Computed values

The etch step (*Si)2(*SiF)Si• + Br2(g) → (*Si)2(*SiF)SiBr + Br(g) (the dangling bond taking Br from Br2) on (2×1)-reconstructed Si(100) surface with each dimer atom capped by a single F (supercell cross-section 1.18 nm²) was studied in HSE06-D3(BJ)//r2SCAN+rVV10 (remark: this method missed its lab check on barriers; no saddle was found; other bonds change too; semilocal DFT tends to lower or remove radicals' barriers), where its overall activation energy (maximum energy rise from any state to any later state, desorption included) equals 1.73 eV.
Within RPBE on rescaled rev-vdW-DF2 geometries, outward diffusion of C at the Ru(0001) surface (1.7 C atoms/nm², from its most stable site up to 2.15 Å deep to that on the surface) is found to have an E_a (overall, without ZPE) of 0.35 eV.
Within RPBE//r2SCAN+rVV10, the etch step *AlI + *I → AlI2(g) (the Al is an adatom, and takes I from the terrace) on Al(111) with a terrace I coverage of 3.6 nm⁻² (1.10 nm^2 surface supercell) (remark: not checked against measurements; another form of the site takes a further ligand with no barrier; other bonds change too; the open-shell product is less sure; the saddle may be that of another motion) is found to have an overall energy barrier, desorption included (largest energy rise from any state to any later state) of 1.42 eV.
Within rev-vdW-DF2//r2SCAN+rVV10, the etch step (*O)3Si(NH2) + HF(g) + H2O(g) → (*O)2SiF(NH2) + *OH + H2O(g) (HF breaking the Si-O back bond, with H2O as the proton's relay) on single-silanol-terminated (101) surface of α-cristobalite SiO2 with a hydroxyl density of 4.9 nm⁻² (supercell cross-section 1.63 nm²) (remark: r2SCAN+rVV10 missed its lab check on barriers; a better way to the gas may need less) is found to have an overall activation energy (maximum energy rise from any state to any later state, desorption included) of 1.58 eV.
Within BEEF-vdW on rescaled rev-vdW-DF2 geometries, outward hopping of atomic O at the Rh(110) facet (initial state: most stable subsurface site down to 2.15 Å, final state: most stable surface site, 1.6 O atoms nm⁻²) is found to have an E_a (overall, without ZPE) of 0.51 eV.
The reaction Si2H6(g) + Cl* → SiH3* + SiH3Cl(g) (exchange with a surface group; the two bonds swap partners) at a surface Ge atom next to Ge on chlorine-passivated silicon (001) surface with 2×1 periodicity (periodic surface cell, 2.36 nm²) was studied in RPBE//r2SCAN+rVV10 (remark: not checked against measurements; includes a rearrangement after desorption), where its overall activation energy, largest rise from any state to a later one, with desorption included equals 3.04 eV.
Within HSE06-D3(BJ)//r2SCAN+rVV10, the etch step *HfF2 + *O + HF(g) + HF(g) → *HfF2-F + *O-H + HF(g) (HF splitting its H-F bond over HfF2 and O, with a second HF as the proton's relay) on fluorinated monoclinic HfO2(001), with 7.6 bridging F per nm² (1.06 nm^2 surface supercell) (remark: not checked against measurements; no saddle was found; the barrier from the intact adsorbed state is unknown; the surface is metastable, as it has a lower form) is found to have an overall energy barrier, desorption included (largest energy rise from any state to any later state) of 0.58 eV.
C out-diffusion at Al-terminated RuAl(100) (initial state: most stable subsurface site down to 2.15 Å, final state: most stable surface site, 1.4 C atoms nm⁻²) was studied in RPBE on rescaled rev-vdW-DF2 geometries (remark: not checked against measurements), where its E_a (overall, without ZPE) equals 0.95 eV.
Within rev-vdW-DF2, inward diffusion of H at the ferromagnetic Co(0001) surface (2.1 H atoms/nm², from the lowest-energy site within 2.15 Å below the surface to the lowest-energy site at a depth of 2.15–4.3 Å) is found to have an E_a (overall, without ZPE) of 0.50 eV, a zero-point vibrational energy (ZPVE) correction to the barrier height of 0.04 eV and a pre-exponential factor at 300 °C of 9e+12 s⁻¹.
outward diffusion of H at the ferromagnetic Ni(111) surface (2.1 × 10¹⁴ H atoms/cm², migration from the most favorable site 2.15–4.3 Å deep to the most favorable one no deeper than 2.15 Å) was studied in rev-vdW-DF2, where its E_a (overall, without ZPE) equals 0.46 eV, its zero-point vibrational energy (ZPVE) correction to the barrier height equals 0.06 eV and its pre-exponential factor at 300 °C equals 8.1e+12 s⁻¹.
The etch step *IrO + *O → IrO2(g) (the Ir is an adatom, and takes O from the terrace) on Ir(111) with a terrace O coverage of 3.9 nm⁻² (1.02 nm^2 surface supercell) was studied in r2SCAN+rVV10 (remark: not checked against measurements; a higher saddle may lie on the way; the open-shell product is less sure), where its overall energy barrier, desorption included (largest energy rise from any state to any later state) equals 4.11 eV.
inward migration of H at the Si-terminated t-MoSi2(112) surface (1.2 H atoms per nm², from the lowest-energy adsorption site to the lowest-energy subsurface site at depth ≤ 2.15 Å) was studied in r2SCAN+rVV10 on rescaled rev-vdW-DF2 geometries (remark: not checked against measurements), where its E_a (overall, without ZPE) equals 1.89 eV.
Within rev-vdW-DF2, outward hopping of atomic H at the Cu(110) facet (1.8 × 10¹⁴ H atoms/cm², migration from the most favorable site 2.15–4.3 Å deep to the most favorable one no deeper than 2.15 Å) is found to have an E_a (overall, without ZPE) of 0.33 eV, a zero-point vibrational energy (ZPVE) correction to the barrier height of 0.05 eV and a pre-exponential factor at 300 °C of 7.2e+12 s⁻¹.
Within HSE06-D3(BJ)//r2SCAN+rVV10, the reaction N-SiH2(NEt2)* + H → N-SiH2* + HNEt2 (ligand's removal by a hydrogen atom; following N-H* + SiH2(NEt2)2 → N-SiH2(NEt2)* + HNEt2; the grafted Si is bonded to one NH of the surface) on β-Si3N4(0001) terminated with 6.0 NH2 and 6.0 NH groups per nm² (periodic surface cell, 1.50 nm²) (remark: not checked against measurements; includes a rearrangement after desorption; the saddle covers only part of the step) is found to have an overall activation energy, largest rise from any state to a later one, with desorption included of 0.47 eV.
Within RPBE//r2SCAN+rVV10, the etch step *WOF2 + *F → WOF3(g) (the W is an adatom, and takes F from the terrace) on W(110) with a terrace F coverage of 8.0 nm⁻² (1.13 nm^2 surface supercell) (remark: not checked against measurements; a higher saddle may lie on the way; the open-shell product is less sure; the saddle may be that of another motion) is found to have an overall energy barrier, desorption included (largest energy rise from any state to any later state) of 2.29 eV.
outward migration of hydrogen at the Co/Si-terminated (110) surface of CoSi2 (initial state: most stable subsurface site down to 2.15 Å, final state: most stable surface site, 1.2 H atoms nm⁻²) was studied in RPBE on rescaled rev-vdW-DF2 geometries (remark: not checked against measurements), where its E_a (overall, without ZPE) equals 0.05 eV.